Simulation summary

crystal  system  functional  remark  energy cost of removal at the easiest site found, with any ligands abstracted from the surface [eV]
Si0.5Ge0.5(100)-(2×1), with one Cl on each dimer atom, after replacing 6.5 Cl per nm² by F  removal of one surface atom as GeF4(g), 1.23 nm² cell  HSE06//r2SCAN+rVV10  not checked against measurements; a rebuilt layer, which a real surface needn't reach; an upper bound; one random arrangement of the alloy  5.82
initially bare Si(100), with buckled dimers (p(2×2)), after adsorbing 6.8 HBr per nm²  removal of one surface atom as SiHBr2(g), 1.18 nm² cell  RPBE//r2SCAN+rVV10  not checked against measurements; a rebuilt layer, which a real surface needn't reach; an upper bound  1.72
single layer of MoS2 in which 8.6 S per nm² have been exchanged for Cl  removal of one surface atom as SCl2(g), surface unit cell of 1.40 nm²  HSE06//r2SCAN+rVV10  not checked against measurements; a rebuilt layer, which a real surface needn't reach; an upper bound  7.26
initially bare Al(110), after adsorbing 1.1 I per nm²  removal of one surface atom as AlI(g), 0.90 nm² cell  RPBE//r2SCAN+rVV10  not checked against measurements; an upper bound  1.78
HBr-adsorbed a-InGaZnO4 (1.7 HBr/nm², initially bare surface)  removal of one surface atom as H2O(g), surface unit cell of 1.16 nm²  rev-vdW-DF2//r2SCAN+rVV10  not checked against measurements; a rebuilt layer, which a real surface needn't reach; an upper bound; one patch of a glass that a learned potential made  2.07
Mo(100) surface carrying 5.1 adsorbed sulfur atoms per nm², with no termination before adsorption  removal of one surface atom as Mo(g), surface unit cell of 0.79 nm²  r2SCAN+rVV10  not checked against measurements; an upper bound; r2SCAN+rVV10's magnetism here may be an artefact  6.59
Cu(110) surface carrying 2.8 adsorbed hydrogen atoms per nm², with no termination before adsorption  removal of one surface atom as CuH(g), surface unit cell of 0.72 nm²  RPBE//r2SCAN+rVV10  not checked against measurements; an upper bound  2.68
initially bare monoclinic HfO2(-111), after adsorbing 1.5 HBr per nm²  removal of one surface atom as H2O(g), 1.31 nm² cell  HSE06//r2SCAN+rVV10  not checked against measurements; an upper bound  2.51